DFT results

1. Li3Ga [Fm-3m], on the lattice of Li3Au: PBEsol (remark: doubtful: two programs disagree under PBEsol) electron-phonon coupling constant λ 0.568
2. intermetallic TiMo$_2$Ir [F$\bar{4}$3m], at the lattice parameters of TiMo$_2$Al: PBEsol electron-phonon coupling constant λ 0.797, electronic MFP λ$_e$ (T = 300 K) 2.248 nm